First-principles data

When the (001) CuIn5Se8 surface (P-42m) is calculated with the study of adsorption in HSE06+D4 (starting from r2SCAN+rVV10's structures), the energy of adsorption of CO from the D4-corrected HSE06 hybrid functional is -0.55 eV.